1L MoS2 covered by amorphous HfO2, Hf atom (bonded to 5 O at 1.96 to 2.11 Å; 3.3 Å from the defect's centre; 2.1 Å into the amorphous HfO2 from the interface) at an O dangling bond (backed by one Hf) (charge +1; 2.4 Å into the amorphous HfO2 from the interface) in a stack / r²SCAN ΔSCF on HSE06+D3(BJ) geometries (remark: atoms' shifts narrowly missed their lab check; one small model of the interface; atoms move off their sites; the frozen core made Hf's shifts 21% too large in test molecules) / Hf 4f core-electron binding energy shift (ΔCEBE), zeroed at the interior average of the amorphous HfO2 film without the defect -0.18 eV
elementary step BH2OC(CH3)(CHC(CH3)(O))* → BHOC(CH3)(CHC(CH3)(O))* + H* over the Mo(321) slab / r²SCAN+rVV10//rev-vdW-DF2 (remark: the same calculation in rev-vdW-DF2 missed its lab check) / intrinsic activation energy of the surface step, from the adsorbed reactant 0.21 eV / transition-state level on the energy profile, with the gas-phase reactant as zero -3.83 eV
e + SiF2(NH3) → NH3 + SiF2+ + 2e (dissociative ionization, gas phase) / B2GP-PLYP-D3(BJ)//ωB97X-D3(BJ) (remark: not checked against measurements) / thermochemical threshold at 0 K 11.27 eV
monoclinic HfO2 (P21/c), vacancy of O, charge -2, spin 1, on the O site with 4 Hf at a mean 2.20 Å, about C1 symmetry, nucleus: O with 4 Hf at 2.12 to 2.25 Å, 2.25 Å from the atom with the most spin / PBEsol on HSE06 geometries (remark: the ground state is unsure) / a_iso(¹⁷O) -2.60 MHz / electron–nuclear dipolar coupling constant T for ¹⁷O (A∥ = A_iso + 2T) -2.28 MHz / oxygen-17 quadrupole coupling constant (QCC) -0.76 MHz / spin density integrated over the atom's Voronoi cell 0.113 electrons
gaseous SiF2(Me-amd), name: (N,N'-dimethylacetamidinato)difluorosilicon / ωB97M-V//ωB97X-D3(BJ) (remark: not checked against measurements) / IE_ad 4.70 eV
gas-phase ion-pair formation e⁻ + ZnEt2(OH2) → ZnEt(OH2)⁺ + C2H5⁻ + e⁻ / PBE0-D3(BJ)//ωB97X-D3(BJ) (remark: not checked against measurements) / thermochemical threshold at 0 K 8.62 eV
purple plague (Fm-3m), oxygen diffusing interstitially, H2O and H2 partial pressures of 1 bar each, dilute-solution approximation, compound formation neglected / RPBE + harmonic transition-state theory on rescaled r²SCAN geometries and vibrations (remark: not checked against measurements) / log10 P (permeability in atoms/m/s, T = 100 °C) 7.2 / log10 P (permeability in atoms/m/s, T = 400 °C) 13.2 / log10 P (permeability in atoms/m/s, T = 800 °C) 16.1
germanium, V(Ge)-Al(Ge), at the measured lattice, charge -3, atom: Ge with 3 Ge at 2.46 to 2.53 Å and 1 Al at 2.72 Å, 2.2 Å from the defect / r2SCAN / QTAIM atomic charge of Ge in the ground state -0.24 e / change in Ge Bader charge relative to the perfect crystal -0.24 e
boron substituted for silicon at the Σ11 (113)[1-10] symmetrical tilt grain boundary in fluorite-structured NiSi2, Si substitutional site, 1.6 Å off the boundary plane, 1 solute/0.72 nm² / r2SCAN (remark: not checked against measurements) / solute segregation energy, referenced to a substitutional site in bulk NiSi2 (negative values favour segregation) 0.35 eV
amorphous InGaZnO4 with a low mass density of 5.53 g cm⁻³, O atom (bonded to 1 In and 2 Ga at 1.83 to 2.11 Å), defect-free quenched configuration #5 / HSE06 on r²SCAN geometries (remark: such values missed their lab check; a learned potential made the glass) / NQCC C_Q for ¹⁷O 5.98 MHz
glassy ZrSiO4, reaction Si-O + H2O → Si-OH + H-O of one molecule with one Si-O bond, one scissile bond (1.67 Å, chosen for a low TS), attacked Si center bound to 4 O, leaving-group O to 1 Si and 2 Zr at 98° and 105° to the scissile bond / rev-vdW-DF2 on r²SCAN+rVV10 geometries (remark: barely checked against measurements; a learned potential made the glass; other bonds change too; probably about 0.2 eV too low, to judge by coupled cluster on molecules; the search is unsure in glasses with a metal; includes the molecule's move from another atom, where it may react more easily) / E_act with respect to the molecule's most favorable state next to the bond 0.80 eV
clean (110) surface of NiAl, C atom (bonded to O and Co, and to Ni of the surface) of intact adsorbed Co(CO)3(NO), surface coverage 1.08 nm⁻² / r²SCAN on r²SCAN+rVV10 geometries / atoms-in-molecules (AIM) charge on C in the ground state 0.81 e / net Bader charge of the core-ionized carbon atom, core-hole charge included 0.14 e / gain in QTAIM electron population of the adsorbate due to the core hole (exaggerates the charge transfer) 1.02
(OH + H)/Si(100)-(2×1) (1 OH and 1 H per dimer, all OH on the same side of the row), MoO2Cl2 adsorbed on a full inhibitor layer of (dimethylamino)trimethylsilane (bound by SiMe3(NMe2) + H* → SiC3H9* + C2H7N; 3.4 per nm²), less one molecule per cell,, 1.18 nm² periodic slab model / HSE06-D3(BJ)//r²SCAN+rVV10 (remark: not checked against measurements) / E_ads of the molecule (negative = bound) -0.93 eV
hydroxylated α-Al2O3 (0001) facet with bridge-bonded OH at a surface concentration of 15.3/nm², O atom (in C2F3O2; bonded to C; accepting an H bond from O) of the adsorbed product of the step OH* + CF3COOH → O2CCF3* + H2O, surface coverage 0.73 nm⁻² / PBEsol ΔSCF on r²SCAN+rVV10 geometries (remark: not checked against measurements; the product may have lower forms; less sure, as electrons probably drifted into a level that the hole pulls down) / O 1s XPS chemical shift referenced to the O atom bonded to C in the free CF3COOH molecule -3.12 eV
baddeleyite-type (P21/c) ZrO2 with Sc substituting 6.25% of the cations, dopant-compensating vacancies on 1.56% of the O sites and additional uncompensated vacancies on 1.56% of the O sites, zero external stress, random alloy modelled by one Zr30Sc2O62 SQS / r²SCAN+rVV10 (remark: not checked against measurements) / mean static k value at fixed strain 19.4 / ε_∞ (mean) 5.01 / lowest principal clamped static permittivity ε^S 16.3 / ε_2^S (static, ε_1^S ≤ ε_2^S ≤ ε_3^S, principal values) 20.3 / greatest principal value of the static relative permittivity tensor at zero strain change 21.7
Et2S adsorbed on bare Cu(111), coverage 1.14 × 10¹⁴ cm⁻², molecular state / rev-vdW-DF2 / closest bonding distance of adsorbate S to surface Cu 2.33 Å